{"compound": "Ta_S in free-standing monolayer 2H-MoS2", "method": "HSE06", "remark": "not checked against measurements", "formation energy of the uncharged defect relative to body-centred cubic tantalum and alpha-sulfur [eV]": 4.77}